monoclinic HfO2 in P21/c, C on O's site, on the O site with 3 Hf neighbours at a mean 2.08 Å, net spin 0 μB at charge +6 and 1 μB at charge +5 / HISS (remark: it has rearranged away from the named sites; one charge is never the lowest (negative U); an unsure charge correction; this method missed its lab check) / transition level above valence band (+6/+5): 3.25 eV / transition level below conduction band (+6/+5): 3.33 eV
4H-SiC in P63mc, (F_C–V_Si) defect complex, h site of Si, k site of C, net magnetization 2 μB in the +1 charge state and 1 μB in the 0 charge state, 0 charge state in a metastable structure / DD-r²SCAN / transition level above valence band (+1/0): 1.91 eV / transition level below conduction band (+1/0): 1.60 eV